First-principles data

cubic zinc telluride, point defect C_Zn, uncharged / HSE06 (partly with r²SCAN force constants) + T-matrix and Boltzmann transport (remark: the same calculation in r2SCAN missed its lab check; from a small supercell, whose images affect the defect strongly) / defect concentration giving Δκ_L/κ_L,0 = −10% at 300 K: 8.2e+18 cm^-3 / defect concentration giving Δκ_L/κ_L,0 = −50% at 300 K: 1.1e+20 cm^-3
diamond (carbon), nearest-neighbor N_C–Ge_C pair, energetically preferred configuration in each charge state / r2SCAN / lowest principal value of the elastic dipole tensor for q = -1, E_F = E_VBM (positive = expansive): 16.5 eV / intermediate principal value of the elastic dipole tensor (positive = expansive) for charge state -1, Fermi level at the VBM: 30.7 eV / largest eigenvalue of the defect force-dipole tensor at charge -1, with the Fermi level at the valence band edge (positive when the defect expands the lattice): 63.7 eV
TiN(111), with a full layer of O in the places of the next N, and H on one O in three, N atom (in C11H24HfN3, which has no bond to the surface; bonded to 2 C and Hf; one of 2 alike) of reacted HfCp(NMe2)3 (turned into C11H24HfN3 (with H from the slab, with no bond to the surface)), coverage 0.62 per nm² / RPBE ΔSCF on r²SCAN+rVV10 geometries (remark: not checked against measurements; an idealized termination; other products may be lower; the hole is probably overscreened in this small cell; a charge-transfer final state, so the main line may lie higher) / core-level N 1s binding-energy shift (relative to N bonded to 2 C and Hf in gaseous HfCp(NMe2)3, a mean over 3 such atoms, after adding the adsorbate-free surface's work function): 0.21 eV
monoclinic HfO2 in P21/c, interstitial F, charge -1, no free-carrier scattering, 1e20 defects/cm³ / r²SCAN + T-matrix and Boltzmann transport (remark: this method missed its lab check on dopants that give free carriers; the defect's scattering is probably a little low; the host's anharmonic force constants fit less well than usual) / average inverse phonon lifetime due to defects at 1.5 THz: 16 ns⁻¹ / average inverse phonon lifetime due to defects at 2 THz: 74 ns⁻¹ / average inverse phonon lifetime due to defects at 3 THz: 56 ns⁻¹ / average inverse phonon lifetime due to defects at 4 THz: 56 ns⁻¹ / average inverse phonon lifetime due to defects at 6 THz: 90 ns⁻¹ / average inverse phonon lifetime due to defects at 8 THz: 96 ns⁻¹
α-Al₂O₃(0001), hydroxylated, 15.3 bridging OH groups/nm², reaction CoCp(CO)2 → Co(C5H5)(CO)* + CO (neutral ligand's displacement), 1.37 nm² simulation cell / r²SCAN+rVV10 (remark: not checked against measurements) / adsorption energy before reaction (negative if bound): -0.82 eV / energy of the separated products relative to the separated reactants: 1.06 eV / pre-desorption reaction energy, from separated reactants to adsorbed products: 0.85 eV / energy of desorption of the gaseous product: 0.21 eV
wurtzite-phase Ga₀.₆₇Sc₀.₃₃N (0001) layer between two grounded N-terminated ZrN (111) contacts, monodomain ordered-alloy ferroelectric (zigzag minority-cation chains) 8 cation layers thick, B1 ZrN constrained to its in-plane lattice, abrupt interfaces / r²SCAN+rVV10 (remark: this method missed its lab check; an electrode reconstructed; includes any change in the interface's bonding) / n-type SBH difference between polarization states (away from minus toward the electrode): 1.54 eV / effective screening length of the electrodes: 0.066 Å
Si₀.₅Ge₀.₅(100) 2×1 with a single H bonded to each dimer atom, etch step (*Si)2(*SiH)GeF + HF(g) → (*Si)2GeF2 + *SiH2 (HF breaking the Ge-Si dimer bond), initial bond lengths at one Ge site: Ge–F 1.76 Å, Ge–Si 2.40, 2.41, 2.45 Å, cell area 1.22 nm² / ωB97M-V//r²SCAN+rVV10 (remark: not checked against measurements; one random arrangement of the alloy) / adsorption energy before reaction (negative if bound): -0.55 eV
aqueous oxidation of the Si-Si bond of Si(OH)3-SiH2BH3⁻ (a cluster model of boron-doped silicon) by peracetic acid, 3 additional explicit water molecules, 1 M etchant, stepwise oxidation / ωB97M-V/SMD//B3LYP-D4 (remark: this method missed its lab check; in ωB97M-V/SMD it lies below a neighboring minimum, so is no barrier from that side) / ΔG‡(TS2, H transfer) measured from the separated reactants at 25 °C: 79.4 kJ/mol
clean Ag(111), surface Ag atom (bonded to 9 Ag, and to C of the adsorbate; 0.2 Å above the adsorbate-free surface's top heavy atom) beside the adsorbed product of the step AlMe3 → AlMe2* + Me*, adsorbed at a surface density of 0.87 × 10¹⁴ per cm² / PBEsol ΔSCF on r²SCAN+rVV10 geometries (remark: its lab check passed, but had no case like this; the product may have lower forms) / Ag 3d5/2 core-level binding energy (CLBE, Fermi-level reference, aligned to one measured peak): 368.18 eV / E_B(Ag 3d5/2) − E_B(substrate Ag 3d5/2): -0.14 eV
Ge(111), with one Br on each top Ge atom, etch step (*Ge)3GeBr + HF(g) → (*Ge)3GeF + HBr(g) (HF replacing Br), 1.25 nm² cell / transition-state theory on ωB97M-V//r²SCAN+rVV10 with a CCSD(T) cluster correction (remark: r2SCAN+rVV10 missed its lab check on barriers; a higher saddle may lie on the way) / common logarithm of the reaction frequency per free site in s⁻¹ at 25 °C, gas supplied at 1 Torr: -23.4 / common logarithm of the reaction frequency per free site in s⁻¹ at 250 °C, gas supplied at 1 Torr: -12.2 / common logarithm of the reaction frequency per free site in s⁻¹ at 600 °C, gas supplied at 1 Torr: -6.1 / log10 of the first-order rate constant in s⁻¹ for reaction of the adsorbed reactant at 25 °C: -17.3 / log10 of the first-order rate constant in s⁻¹ for reaction of the adsorbed reactant at 250 °C: -5.2
diamond cubic elemental silicon, nearest-neighbor Se_Si–In_Si pair, charge 0, spin 1/2, about C3v symmetry, nucleus: Se with 3 Si at 2.48 Å and 1 In at 2.74 Å, part of the defect, 2.48 Å from the atom with the most spin / HSE06 (remark: probably depends on the cell's size; the isotropic part lacks core polarization; in a test radical the isotropic part was over 25% off the all-electron value) / isotropic ⁷⁷Se hyperfine coupling constant: 1353 MHz / axial part b of the ⁷⁷Se hyperfine interaction (A∥ = a_iso + 2b): 15.5 MHz
a-In–Ga–Zn–O with cation ratio In:Ga:Zn = 3:1:1, In atom (with a share of the trapped electrons; neighbours O at 2.16, 2.18, 2.31 and 2.57 Å; nearest metal Zn at 2.68 Å; 2.62 Å from the defect) at an O vacancy holding one H (charge -1; as H on metal; the missing O was bonded to 2 In and 2 Zn; nearest metals Zn at 1.8 Å, Zn at 1.9 Å, In at 2.1 Å, In at 2.6 Å and Zn at 3.7 Å) / r2SCAN (remark: a learned potential made the glass; it may ionize in a larger cell; metals trap two of the electrons, and in HSE06 such forms are almost never as stable as charge +1) / Δn_s in the atomic sphere relative to the same atom without the defect: 0.20
near-interface Ge dangling-bond defect backed by one Ge and two Si at SiO₂ on relaxed Si₀.₇₅Ge₀.₂₅(001), 0.9 Å into the Si0.75Ge0.25 from interface 1, total charge +1, reaction: Ge-H → bare Ge + H in a nearby bond / r²SCAN + transition-state theory with a kT/h prefactor (remark: one path at one site in one model; the products have a lower arrangement; the same calculation in HSE06 missed its lab check) / log10 of the backward rate constant in s⁻¹, including ZPE correction, at 125 °C: 9.9 / log10 of the backward rate constant in s⁻¹, including ZPE correction, at 400 °C: 11.4
oxidation by aqueous HOCl of the Si–Si bond in silicon modeled as a Si(SiH₃)(OH)₂–SiH₃ cluster, microsolvated by 3 additional waters, 1 mol/L etchant, concerted oxidation / r²SCAN-D4/SMD//B3LYP-D4 (remark: this method missed its lab check; the change with temperature is unreliable; only the oxidant's O transfer was searched, and its Cl transfer may be much faster) / log10 of the Eyring rate constant per bond (s⁻¹) at 80 °C and 1 M etchant: 3.2
reaction Al(CH3)3* → Al(CH3)2* + CH3* on Al-terminated γ-TiAl(110) precovered with 17.5 F per nm², periodic surface cell of 1.37 square nanometres / RPBE//rev-vdW-DF2 (remark: the surface itself rearranges; the layer rearranges into a lower form than its reference; the layer has a lower arrangement that the search missed; the barrier may be too high, as the path starts above the reactants' lowest state; the search may have missed a lower arrangement of the layer; may include a further rebuilding of the surface) / activation energy of the reverse reaction from the separately adsorbed products: 2.23 eV
wet-chemical scission of the germanium silicate model compound GeF₃–OSi(OH)₃ at its Ge–O linkage by HF combined with H₃O⁺ in aqueous medium, 3 extra explicit H2O, [preassociated etchant] = 1 M, associative alternative to the lowest-energy path found / ωB97M-V/C-PCM//B3LYP-D4 (remark: this method missed its lab check; rough, as a constrained structure stands in for a saddle) / Gibbs free energy barrier at 25 °C (largest rise from the reactants or any preceding minimum): 38.8 kJ/mol
α-cristobalite SiO2(101) with 2.4 OSiMe3 and 2.4 OH per nm², C atom (in a molecule with no bond to the surface; bonded to 3 H and N; C-N 1.46 Å) of intact adsorbed Sn(NMe2)4, coverage 0.61 per nm² / r²SCAN ΔSCF on r²SCAN+rVV10 geometries (remark: its lab check passed, but had no case like this; one of several forms of this termination; at best metastable, as a reacted form is lower) / BE(C 1s) relative to E_vac of the surface prior to adsorption (single-line experimental calibration): 289.75 eV
Ir(CH₂CHCH₂)₃* → Ir(CH₂CHCH₂)₂* + CH₂CHCH₂* on NH/Ir(111) (NH precoverage = 3.7 nm⁻²), periodic surface cell of 1.61 square nanometres / optB88-vdW//rev-vdW-DF2 (remark: the same calculation in rev-vdW-DF2 missed its lab check on clean surfaces' barriers; counts from the reactant's rearranged layer; the top may be too high, as its layer is in a higher form than the reactant's; the search may have missed a lower arrangement of the layer; any barrier to entering the layer is left out; DFT didn't follow the whole path; the saddle is mainly another motion than the bond's breaking) / transition-state energy referenced to the vapour-phase reactant: 0.02 eV
ordered Hf₀.₅Zr₀.₅O₂ in Pc, nearest-neighbor Ti_Hf–Ga_Hf pair, polar orthorhombic phase, Hf and Zr in alternate (001) planes, charge -1, atom: Ga with 6 O at 1.91 to 2.35 Å, part of the defect / r2SCAN / ground-state partial charge on gallium from Bader analysis: 1.97 e
surface-fluorinated β-Ga₂O₃(010), 11.6 F nm⁻², reaction Ga* + 3 F* + 3 CF3COOH(g) → Ga vacancy + Ga(CF3COO)3(g) + 3 HF(g) at a top Ga atom (originally bonded to 3 F and 2 O), in-plane supercell area: 1.37 nm2 / rev-vdW-DF2//r²SCAN+rVV10 (remark: r2SCAN+rVV10 missed its lab check on which materials etch; the surface is metastable, as it has a lower form) / overall reaction energy per atom removed: 3.62 eV
a-In–Ga–Zn–O with cation ratio In:Ga:Zn = 1:4:1, O atom (bonded to 2 In and 1 Ga; to 2 In, 1 Ga and 1 Zn without the defect; 2.64 Å from the defect) at an O vacancy holding one H (charge +1; as H on metal; the missing O was bonded to 1 In and 2 Ga; nearest metals Ga at 1.8 Å, Ga at 1.9 Å, In at 2.4 Å, Ga at 3.2 Å and Ga at 3.5 Å) / r2SCAN (remark: not checked against measurements; a learned potential made the glass; without the cell's charged background, about 0.2 eV higher per unit of positive charge; with the core hole its sign may differ) / initial-state O 1s core-level shift (CLS) from the mean O binding energy in the defect-free film: -0.03 eV / initial-state O 1s core-level binding energy shift relative to the same atom in the defect-free structure: 0.13 eV
Ge dangling bond (backed by two Ge and one Si) with added F near the interface of SiO2 on relaxed Si0.25Ge0.75(001), depth in Si₀.₂₅Ge₀.₇₅ = 0.5 Å, relative to interface 2 / r2SCAN (remark: one site in one model; the site was built around H, so may be tight; a lower structure may be missing; not checked against measurements) / ΔE(passivation) with F₂ molecules as the source or sink of atoms, for ε_F at midgap in Si₀.₂₅Ge₀.₇₅ (negative values exothermic): -3.83 eV / ΔE_pass for HF → 1/2 H₂ passivation (exothermic < 0), E_F at midgap of Si₀.₂₅Ge₀.₇₅: -1.01 eV
t-HfO₂:Lu (P42/nmc) with 6.25% Lu on the cation sublattice and 1.56% charge-compensating V_O on the O sublattice, 0% biaxial strain relative to the polar phase's (111) plane, lowest-energy orientation for this phase, one Hf₃₀Lu₂O₆₃ SQS cell / r²SCAN+rVV10 / V per cation: 33.11 Å³ / half the trace of the in-plane stress tensor (tensile positive): -0.6 GPa
acetic acid adsorbed on GaN(0001), with H on three in four of the top Ga atoms, coverage 0.95 per nm², intact / RPBE-D3//r²SCAN+rVV10 (remark: not checked against measurements; the slab has an unscreened polarization field; at best metastable, as a reacted form is lower in r2SCAN+rVV10) / energy of adsorption, negative when adsorption is favorable: -1.25 eV